{"formula": "MgAl2O4 spinel", "sg": "Fd-3m", "case": "Zr on Al's site, with the pure elements as reservoirs", "xc": "rev-vdW-DF2 with HSE06 band edges", "remark": "not checked against measurements", "midgap formation energy [eV]": 0.53, "thermodynamically stable charge state at EF = E_VBM + Eg/2 [e]": 1}
{"formula": "cubic scandia", "sg": "#206", "case": "Mn replacing Sc (Mn(Sc)), site 8a, first shell 6 × O at 2.12 Å on average, μi = μi(elemental)", "xc": "r²SCAN with HSE06 band edges", "remark": "not checked against measurements", "midgap formation energy [eV]": 4.69, "thermodynamically stable charge state at EF = E_VBM + Eg/2 [e]": 0.00}
{"formula": "Al2SbAs", "sg": "#115", "case": "Zn interstitial (Zn(i)), chemically ordered alloy, elemental reservoirs (Δμi = 0 for all species)", "xc": "r²SCAN+rVV10 with HSE06 band edges", "remark": "a lower state may be missing; not checked against measurements", "midgap formation energy [eV]": 1.68, "thermodynamically stable charge state at EF = E_VBM + Eg/2 [e]": 1}
{"formula": "Mg3CdTe4", "sg": "#215", "case": "Ta replacing Cd (Ta(Cd)), chemically ordered alloy, elemental reservoirs (Δμi = 0 for all species)", "xc": "rev-vdW-DF2 with HSE06 band edges", "remark": "not checked against measurements", "midgap formation energy [eV]": 3.10, "thermodynamically stable charge state at EF = E_VBM + Eg/2 [e]": 1}
{"formula": "sphalerite (zinc sulphide)", "case": "Te replacing S (Te(S)), μi = μi(pure element) for every species", "xc": "r²SCAN with HSE06 band edges", "remark": "not checked against measurements", "midgap formation energy [eV]": 1.37, "thermodynamically stable charge state at EF = E_VBM + Eg/2 [e]": 0.00}
{"formula": "InAlP2", "sg": "#115", "case": "Ba replacing In (Ba(In)), μi = μi(pure element) for every species", "xc": "hybrid DFT (HSE06)", "remark": "not checked against measurements", "midgap formation energy [eV]": 1.09, "thermodynamically stable charge state at EF = E_VBM + Eg/2 [e]": -1, "formation energy (charge +1, Fermi level at VBM) [eV]": 0.99, "formation energy (charge 0, Fermi level at VBM) [eV]": 1.57, "formation energy (charge -1, Fermi level at VBM) [eV]": 2.22}
{"formula": "rhombohedral LaAlO3", "sg": "R-3c", "case": "interstitial Cl, with the pure elements as reservoirs", "xc": "rev-vdW-DF2 with HSE06 band edges", "remark": "a lower state may be missing; the guest may have taken a host atom's site; not checked against measurements", "midgap formation energy [eV]": 6.35, "thermodynamically stable charge state at EF = E_VBM + Eg/2 [e]": 1}
{"formula": "1T-hafnium disulfide", "case": "Au replacing Hf (Au(Hf)), μi = μi(pure element) for every species", "xc": "rev-vdW-DF2 with HSE06 band edges", "remark": "not checked against measurements", "midgap formation energy [eV]": 6.13, "thermodynamically stable charge state at EF = E_VBM + Eg/2 [e]": -1}
{"formula": "zinc blende indium antimonide", "sg": "#216", "case": "Ar interstitial (Ar(i)), μi = μi(pure element) for every species", "xc": "rev-vdW-DF2 with HSE06 band edges", "remark": "an unsure finite-size correction; a lower state may be missing; not checked against measurements", "midgap formation energy [eV]": 2.02, "thermodynamically stable charge state at EF = E_VBM + Eg/2 [e]": 0.00}
{"formula": "zinc blende cadmium telluride", "sg": "#216", "case": "Y replacing Cd (Y(Cd)), μi = μi(pure element) for every species", "xc": "rev-vdW-DF2 with HSE06 band edges", "remark": "not checked against measurements", "midgap formation energy [eV]": -1.59, "thermodynamically stable charge state at EF = E_VBM + Eg/2 [e]": 1}
{"formula": "InAl3P4", "sg": "#215", "case": "vanadium replacing In, chemically ordered alloy, elemental reservoirs (Δμi = 0 for all species)", "xc": "hybrid DFT (HSE06)", "remark": "a hybrid suits this metal reservoir poorly; not checked against measurements", "midgap formation energy [eV]": -0.23, "thermodynamically stable charge state at EF = E_VBM + Eg/2 [e]": 0.00, "formation energy (charge 0, Fermi level at VBM) [eV]": -0.23, "formation energy (charge -1, Fermi level at VBM) [eV]": 1.66}
{"formula": "BiSbTe3", "sg": "#10", "case": "Pt replacing Sb (Pt(Sb)), chemically ordered alloy, elemental reservoirs (Δμi = 0 for all species)", "xc": "rev-vdW-DF2 with HSE06 band edges", "remark": "an unsure finite-size correction; not checked against measurements", "midgap formation energy [eV]": 0.46, "thermodynamically stable charge state at EF = E_VBM + Eg/2 [e]": 1}
{"formula": "Al7BN8", "sg": "#8", "case": "Pt replacing B (Pt(B)), chemically ordered alloy, elemental reservoirs (Δμi = 0 for all species)", "xc": "rev-vdW-DF2 with HSE06 band edges", "remark": "not converged with the cell's size; not checked against measurements", "midgap formation energy [eV]": 4.50, "thermodynamically stable charge state at EF = E_VBM + Eg/2 [e]": -1}
{"formula": "MgZn7Se8", "sg": "#216", "case": "K replacing Mg (K(Mg)), chemically ordered alloy, elemental reservoirs (Δμi = 0 for all species)", "xc": "hybrid DFT (HSE06)", "remark": "not checked against measurements", "midgap formation energy [eV]": 2.90, "thermodynamically stable charge state at EF = E_VBM + Eg/2 [e]": -1, "formation energy (charge +1, Fermi level at VBM) [eV]": 2.89, "formation energy (charge 0, Fermi level at VBM) [eV]": 3.47, "formation energy (charge -1, Fermi level at VBM) [eV]": 4.15}
{"formula": "InAl3As4", "sg": "#215", "case": "C replacing As (C(As)), chemically ordered alloy, elemental reservoirs (Δμi = 0 for all species)", "xc": "rev-vdW-DF2 with HSE06 band edges", "remark": "not checked against measurements", "midgap formation energy [eV]": 1.68, "thermodynamically stable charge state at EF = E_VBM + Eg/2 [e]": -1}
{"formula": "GaAl7N8", "sg": "#8", "case": "K interstitial (K(i)), chemically ordered alloy, elemental reservoirs (Δμi = 0 for all species)", "xc": "rev-vdW-DF2 with HSE06 band edges", "remark": "a lower state may be missing; not checked against measurements", "midgap formation energy [eV]": 8.03, "thermodynamically stable charge state at EF = E_VBM + Eg/2 [e]": 1}
{"formula": "GaAl3P4", "sg": "#215", "case": "Hf replacing Ga (Hf(Ga)), chemically ordered alloy, elemental reservoirs (Δμi = 0 for all species)", "xc": "r²SCAN with HSE06 band edges", "remark": "not checked against measurements", "midgap formation energy [eV]": 0.22, "thermodynamically stable charge state at EF = E_VBM + Eg/2 [e]": 1}
{"formula": "zinc blende gallium phosphide", "case": "Te replacing P (Te(P)), μi = μi(pure element) for every species", "xc": "r²SCAN with HSE06 band edges", "remark": "not checked against measurements", "midgap formation energy [eV]": 1.01, "thermodynamically stable charge state at EF = E_VBM + Eg/2 [e]": 1}
{"formula": "antimonselite (antimony triselenide)", "case": "Li replacing Sb (Li(Sb)), Wyckoff 4c, CN = 6 (Se), d_avg = 2.95 Å, μi = μi(elemental phase)", "xc": "rev-vdW-DF2 with HSE06 band edges", "remark": "not checked against measurements", "midgap formation energy [eV]": -1.08, "thermodynamically stable charge state at EF = E_VBM + Eg/2 [e]": -2}
{"formula": "ZrSiO4", "sg": "I41/amd", "case": "K on Si's site, with the pure elements as reservoirs", "xc": "r²SCAN with HSE06 band edges", "remark": "not converged with the cell's size; not checked against measurements", "midgap formation energy [eV]": 10.98, "thermodynamically stable charge state at EF = E_VBM + Eg/2 [e]": -3}
{"formula": "Ge4Se3S", "sg": "#2", "case": "Ti replacing Ge (Ti(Ge)), ordered alloy, Wyckoff site 2i with 1 S and 2 Se neighbors at an average distance of 2.53 Å, chemical potentials of the pure elements", "xc": "r²SCAN+rVV10 with HSE06 band edges", "remark": "not checked against measurements", "midgap formation energy [eV]": -1.25, "thermodynamically stable charge state at EF = E_VBM + Eg/2 [e]": 0.00}
{"formula": "alpha-arsenic selenide", "case": "Pb replacing As (Pb(As)), Wyckoff site 4e with 3 Se neighbors at an average distance of 2.43 Å, chemical potentials set to those of the pure elements", "xc": "r²SCAN+rVV10 with HSE06 band edges", "remark": "not checked against measurements", "midgap formation energy [eV]": -0.44, "thermodynamically stable charge state at EF = E_VBM + Eg/2 [e]": -1}
{"formula": "α-tellurium dioxide", "sg": "#92", "case": "Cd replacing Te (Cd(Te)), μi = μi(pure element) for every species", "xc": "hybrid DFT (HSE06)", "remark": "not checked against measurements", "midgap formation energy [eV]": -0.01, "thermodynamically stable charge state at EF = E_VBM + Eg/2 [e]": -2, "formation energy (charge -2, Fermi level at VBM) [eV]": 4.19}
{"formula": "HZO", "sg": "#65", "case": "Sr replacing Hf (Sr(Hf)), μi = μi(pure element) for every species", "xc": "hybrid DFT (HSE06)", "remark": "a hybrid suits this metal reservoir poorly; not checked against measurements", "midgap formation energy [eV]": 4.43, "thermodynamically stable charge state at EF = E_VBM + Eg/2 [e]": -2, "formation energy (charge +1, Fermi level at VBM) [eV]": 7.75, "formation energy (charge -2, Fermi level at VBM) [eV]": 9.79}
{"formula": "Al8SbAs7", "sg": "#216", "case": "F replacing Sb (F(Sb)), chemically ordered alloy, elemental reservoirs (Δμi = 0 for all species)", "xc": "r²SCAN with HSE06 band edges", "remark": "not checked against measurements", "midgap formation energy [eV]": -2.22, "thermodynamically stable charge state at EF = E_VBM + Eg/2 [e]": 0.00}
{"formula": "Zn4SeS3", "sg": "#215", "case": "N replacing S (N(S)), chemically ordered alloy, elemental reservoirs (Δμi = 0 for all species)", "xc": "rev-vdW-DF2 with HSE06 band edges", "remark": "not checked against measurements", "midgap formation energy [eV]": 2.20, "thermodynamically stable charge state at EF = E_VBM + Eg/2 [e]": -1}
{"formula": "stibnite Sb2S3", "sg": "Pnma", "case": "H on S's site, on the 4c site with 3 Sb neighbours at a mean 2.75 Å, with the pure elements as reservoirs", "xc": "r²SCAN+rVV10 with HSE06 band edges", "remark": "not checked against measurements", "midgap formation energy [eV]": 1.28, "thermodynamically stable charge state at EF = E_VBM + Eg/2 [e]": 1}
{"formula": "zircon-type hafnium silicate", "case": "Au replacing Si (Au(Si)), μi = μi(pure element) for every species", "xc": "hybrid DFT (HSE06)", "remark": "not checked against measurements", "midgap formation energy [eV]": 11.85, "thermodynamically stable charge state at EF = E_VBM + Eg/2 [e]": -1, "formation energy (charge +1, Fermi level at VBM) [eV]": 12.24, "formation energy (charge 0, Fermi level at VBM) [eV]": 13.42, "formation energy (charge -1, Fermi level at VBM) [eV]": 15.47, "formation energy (charge -2, Fermi level at VBM) [eV]": 19.18}
{"formula": "α-molybdenum ditelluride", "case": "Co replacing Mo (Co(Mo)), μi = μi(pure element) for every species", "xc": "r²SCAN+rVV10 with HSE06 band edges", "remark": "not checked against measurements", "midgap formation energy [eV]": 2.15, "thermodynamically stable charge state at EF = E_VBM + Eg/2 [e]": 0.00}
{"formula": "Ge4SeS3", "sg": "#2", "case": "Cl replacing S (Cl(S)), ordered alloy, 2i site 3-fold coordinated by Ge, average bond length 2.44 Å, elemental reservoirs", "xc": "rev-vdW-DF2 with HSE06 band edges", "remark": "not checked against measurements", "midgap formation energy [eV]": -0.09, "thermodynamically stable charge state at EF = E_VBM + Eg/2 [e]": 1}
{"formula": "ferroelectric lithium tantalate", "case": "Ce replacing Li (Ce(Li)), μi = μi(pure element) for every species", "xc": "hybrid DFT (HSE06)", "remark": "a hybrid suits this metal reservoir poorly; not checked against measurements", "midgap formation energy [eV]": -4.54, "thermodynamically stable charge state at EF = E_VBM + Eg/2 [e]": 3, "formation energy (charge +3, Fermi level at VBM) [eV]": -12.68, "formation energy (charge +2, Fermi level at VBM) [eV]": -9.80, "formation energy (charge +1, Fermi level at VBM) [eV]": -4.75}
{"formula": "Ga3AlP4", "sg": "P-43m", "case": "Rh on Ga's site, an ordered alloy, with the pure elements as reservoirs", "xc": "r²SCAN with HSE06 band edges", "remark": "a lower state may be missing; not checked against measurements", "midgap formation energy [eV]": 1.82, "thermodynamically stable charge state at EF = E_VBM + Eg/2 [e]": 0.00}